CrRh (space group P4/mmm), (110) surface, 11.1 Å film; PBEsol (remark: doubtful); workfunction: 4.73 eV
Hf₃CuC (space group Cmcm), (110)-oriented surface, film 9.5 angstroms in thickness; HSE06; calculated VBM–CBM gap: 0.00 eV